{"compound": "MgAu₄Zn₂Al", "space_group": "R3̄m", "method": "vdW-DF2", "DOS near E_F (about ±0.4 eV) [states/eV per atom]": 0.264}
{"compound": "CaAg₂SnS₄", "space_group": "I4̄2m", "method": "r2SCAN+D3(BJ)", "calculated maximum bandgap in the neighbourhood of the Fermi energy [eV]": 1.444, "calculated HOMO-LUMO gap [eV]": 1.444}